{"compound": "Nb3Te2", "space_group": "I4/mmm", "system": "neutral Nb antisite on the Te site, 25-atom cell", "method": "r²SCAN+D3(BJ)", "density of states within about 0.4 eV of the Fermi level [states/eV per atom]": 0.608}